First-principles data

HSE06 ΔSCF on r²SCAN geometries predicts that the metal atom (of those within 4 Å) whose 1s level changes most at interstitial H (charge +1) in amorphous oxide of In and Ga in the atomic ratio 1:5 (remark: not checked against measurements; a learned potential made the glass; some sites include a lasting rearrangement of the glass) has a Ga 2p ΔBE spread (1σ over the 24 selected sites that are Ga) of 0.28 eV and an In 3d ΔBE spread (1σ over the 8 selected sites that are In) of 0.25 eV.
LAK ΔSCF on r²SCAN geometries gives the nearest metal to an H on metal at interstitial H (charge -1) in amorphous oxide of Ga and Zn in the atomic ratio 1:2 (remark: not checked against measurements; a learned potential made the glass; some sites include a lasting rearrangement of the glass; most sites probably have a lower form) a Ga 2p ΔBE spread (1σ over the 7 selected sites that are Ga) of 0.21 eV and a Zn 2p ΔBE spread (1σ over the 22 selected sites that are Zn) of 0.26 eV.
LAK ΔSCF on r²SCAN geometries gives the nearest metal to an H on metal at an O vacancy holding one H (charge -1; with two electrons trapped on metals) in In-Ga-Zn oxide (amorphous, 1:2:1 metal atomic ratio) (remark: not checked against measurements; a learned potential made the glass; some sites may ionize in a larger cell; some sites aren't minima in HSE06; some sites include a lasting rearrangement of the glass; most sites are probably less stable than at charge +1) a Ga 2p ΔBE spread (1σ over the 15 selected sites that are Ga) of 0.27 eV.
HSE06 ΔSCF on r²SCAN geometries predicts that a metal with a share of the trapped electrons at an O vacancy holding one H (charge -1; with two electrons trapped on metals) in In-Ga-Zn oxide (amorphous, 4:2:3 metal atomic ratio) (remark: not checked against measurements; a learned potential made the glass; most sites may ionize in a larger cell; some sites include a lasting rearrangement of the glass; most sites are probably less stable than at charge +1) has a Ga 2p ΔBE spread (1σ over the 5 selected sites that are Ga) of 0.18 eV and an In 3d ΔBE spread (1σ over the 27 selected sites that are In) of 0.31 eV.
HSE06 ΔSCF on r²SCAN geometries predicts that the nearest metal to an H on metal at an O vacancy holding one H (charge +1) in amorphous oxide of In and Ga in the atomic ratio 2:1 (remark: not checked against measurements; a learned potential made the glass; some sites aren't minima in HSE06; some sites include a lasting rearrangement of the glass) has a Ga 2p ΔBE spread (1σ over the 14 selected sites that are Ga) of 0.28 eV.
HSE06 ΔSCF on r²SCAN geometries predicts that the nearest metal to an H on metal at an O vacancy holding one H (charge -1; with two electrons trapped on metals) in amorphous oxide of In and Ga in the atomic ratio 1:2 (remark: not checked against measurements; a learned potential made the glass; some sites may ionize in a larger cell; some sites aren't minima in HSE06; some sites include a lasting rearrangement of the glass; most sites are probably less stable than at charge +1) has a Ga 2p ΔBE spread (1σ over the 21 selected sites that are Ga) of 0.25 eV.